DFT results

formula & symmetry & system & theory & volume [A^3/atom] \\
\hline
Au1 Cu1 Pd6 & P4/mmm & - & hybrid DFT (HSE06) & 15 \\
Ge1 Hf2 O8 Si1 & I$\bar{4}$ & - & DFT (r2SCAN) & 10 \\
Hf1 O4 Sn1 & P$\bar{4}$m2 & - & MS2 & 11 \\
Ge1 N1 Sc2 & P6$_3$/mmc & - & DFT (r2SCAN) & 15 \\
La1 O8 Ta2 Y1 & P2 & - & DFT-PBEsol & 13 \\
Mg2 Pb2 S1 Se3 & P4mm & 6 GPa & SevenNet-l3i5 (machine-learned potential) & 23 \\
Ni3Cu2Ga & Cmmm & +1% uniaxial strain along [001] & DFT (r2SCAN) & 11 \\
ScRhNiSn & F-43m & - & DFT (r2SCAN) & 16 \\